Simulation summary

formula; symmetry; case; theory; remark; result
HfCoGe; #190; neutral antisite Ge on the Co sublattice (Ge_{Co}) (next to 3 Ge and 6 Hf), 36-atom cell; HSE12s; -; electronic density of states near the Fermi level (within about 0.4 eV) 0.234 states/eV per atom
ordered Hf0.25Zr0.5Ti0.25N; #187; (11-20) slab, 7.7 Å film; r²SCAN; -; surface energy σ 2.6 J m⁻²
VMo3Ga2C2; #156; (11-20) slab, 4.5 Å film; HSE06; doubtful: the average over energy may be far from the value at the Fermi level itself, and can even change the other way; electronic density of states near the Fermi level (within about 0.2 eV) 0.389 states/eV per atom
LaPd4B; P6/mmm; neutral Pd vacancy (6-fold site), 36-atom cell, from the pure elements; HSE06; doubtful: it includes the strain energy of another functional's geometry; formation energy 1.8 eV
ordered Al2Te0.5S2.5; #44; -; r2SCAN+D4; doubtful: it includes the strain energy of another functional's geometry; mixing enthalpy with respect to I41md Al2S3 and I41md Al2Te3 -20.27 meV per atom
La3RhAg2In3; #189; (10-10) slab, 19.5 Å film; HSE06; -; work function 2.7 eV
EuZn2Si2; #69; -; HSE06; -; "electronic density of states near the Fermi level (within about 0.4 eV) 0.190 states/eV per atom; spin polarisation near the Fermi level 21.83 %; largest on-site spin moment 6.939 μB"
Sn4PtS8Se2; #8; -; r2SCAN+D3(BJ); -; "unit-cell edge length a 22.21 Å; cell length b 3.672 Å; lattice parameter c 8.769 Å; ρ 5.206 g/cm^3; mean nearest-neighbour distance 2.522 Å; β angle of the conventional unit cell 104.7 deg"
BaAuO2; #166; -; r²SCAN; -; "unit-cell edge length a 4.222 Å; lattice parameter c 18.07 Å; ρ 6.540 g/cm^3; mean nearest-neighbour distance 2.105 Å; minimum nearest-neighbour distance 1.915 Å"
Sb2STe2; Cm; neutral Sb vacancy (site 4 of 4), 30-atom cell, from the pure elements; rev-vdW-DF2; -; formation energy 1.8 eV
RuIr5; #65; -; r²SCAN; -; electronic density of states near the Fermi level (within about 0.4 eV) 0.845 states/eV per atom
BaPd2PSb; #69; Se atom occupying a P lattice site (Se_{P}), 1 in 6; r2SCAN-L; doubtful: it includes the strain energy of another functional's geometry; substitution energy E_sub -0.5 eV